[DFT (r2SCAN)] As1 Ge5 Pt9 in Cmcm, no. 63, distant pair: closest separation of the As atom pair = 6.495 Å
[DFT (r2SCAN)] Be3Cd12As2Se13 in P1, close pair: closest separation of the As atom pair = 2.642 Å